titanium monosilicide (space group Pnma), freestanding 0.82-nm-diameter nanowire oriented along the [001] direction, 18 atoms per repeat, as Ti9Si9 by PBEsol on rescaled r2SCAN geometries => lowest signed atom-resolved magnetic moment (positive along the largest moment) -0.08 Bohr magnetons, net magnetic moment per 18-atom cell (sum of atomic moments) 0.33 Bohr magnetons